| formula | case | theory | remark | result |
|---|---|---|---|---|
| reaction Co(iPr-dad)2* → Co(CH3CH(CH3)NCHCNCH(CH3)CH3)(iPr-dad)* + H* on Co/Si-terminated CoSi2(110) | iPr-dad: 1,4-diisopropyl-1,4-diazabutadiene | RPBE//rev-vdW-DF2 | this method puts whole depositions too far uphill | reaction energy at infinite separation of the adsorbed species -0.64 eV |
| AlI₃* → AlI₂* + I* on F-precovered Al/Ir-terminated IrAl(110) (9.8 F/nm²) | supercell area of 1.02 nm² | harmonic transition-state theory on RPBE//rev-vdW-DF2 | the layer has a lower arrangement that the search missed; the barrier may be too high, as the path starts above the reactants' lowest state; the saddle has no imaginary mode on a rigid slab; the surface itself rearranges; the layer rearranges into a higher form than its reference, and a lower one may exist; the search may have missed a lower arrangement of the layer; may include a further rebuilding of the surface; may be too fast, as any rise to the separated fragments isn't counted | log10(sr) at 300 °C, with sr the reactive sticking coefficient without blocking by the layer 0.0 |
| polar Pca2_1 ZrO₂(001) slab between the Ti faces of two TiN(111) electrodes shorted together | 8 cation planes thick, rock-salt TiN strained to fit the film, abrupt single-domain model, polarization counted from cubic fluorite, with 1 O added for each outermost cation at its top interface, polarized toward the top interface | spin-polarized r2SCAN+rVV10 on geometries relaxed without spin | the same calculation in HSE06 missed its lab check | n-type SBH (polarization away from the interface) 0.97 eV; electron barrier Φe at the interface with positive bound polarization charge 1.17 eV; hole barrier height for polarization directed away from the interface 3.48 eV; p-type SBH (polarization into the interface) 3.29 eV |
| diffusion of the Ti vacancy along the Σ3 (111)[1-10] symmetric tilt grain boundary in rock-salt TiN | - | DFT (PBEsol) | not checked against measurements | Em along [11̄0] 3.39 eV; Em along [112̄] 3.39 eV; minimum migration barrier over directions, relative to the bulk value -0.62 eV; migration barrier in the easiest direction minus the bulk's, plus the segregation energy -0.55 eV |
| an N vacancy near the interface of Al2SiO5 on GaN(0001) | 6.1 Å into the GaN from interface 2, the N face, (000-1), of GaN against Al2SiO5, at a site bonded to 4 Ga | HISS | one site in one model; one charge is only metastable; the same calculation in HSE06 missed its lab check | E(+1/0) − EV, with EV of GaN 4.07 eV |
| the reaction Rh(cod)(Cp)* → Rh(Cp)* + cod* on Rh(211) precovered with 1.1 (Cp) per nm² | 1.78 nm² cell, cod: 1,5-cyclooctadiene | rev-vdW-DF2 | DFT didn't follow the whole path | Rh-C bond length in the transition state (breaking bond) 3.11 angstrom; ν‡ (magnitude of the imaginary frequency, fixed slab) 40 1/cm; total net Bader charge of the adsorbed species in the TS geometry -0.44 e; ZPE correction to the forward barrier -0.07 eV |
| α-cristobalite SiO2(101) with 4.9 single silanols per nm² | Hf atom (in a molecule with no bond to the surface; bonded to 2 Cl and 10 C) of intact adsorbed HfCp2Cl2, coverage 0.61 per nm² | r2SCAN ΔSCF on r2SCAN+rVV10 geometries | not checked against measurements; less sure for a transition metal in a compound | core-level Hf 4f7/2 binding-energy shift (relative to Hf bonded to 2 Cl and 10 C in gaseous HfCp2Cl2) 0.07 eV; initial-state part of the Hf 4f7/2 shift (relative to Hf bonded to 2 Cl and 10 C in gaseous HfCp2Cl2) 0.64 eV; final-state (screening) part of the Hf 4f7/2 shift (relative to Hf bonded to 2 Cl and 10 C in gaseous HfCp2Cl2) -0.57 eV |
| clean hexagonal La₂O₃(0001) | O atom (in CHO2; bonded to C, and to 2 La of the surface) of reacted HCOOH (split into CHO2 (on La) and H (on O)), surface coverage 0.83 nm⁻² | r2SCAN ΔSCF on r2SCAN+rVV10 geometries | its lab check passed, but had no case like this; other products may be lower; a little less sure, as it converged slowly | O 1s binding energy (referenced to the vacuum level of the adsorbate-free surface, calibrated to one measured line) 536.33 eV |